| Crystal | Space group | Theory | Remark | Energy of mixing from WRuCoSi3 and WRuPdSi3 in the Pmm2 structure [meV/atom] |
|---|---|---|---|---|
| orthorhombic PdCoRu2W2Si6 | Fmm2 | OFR2 | doubtful: it includes the strain energy of another functional's geometry | -10.65 |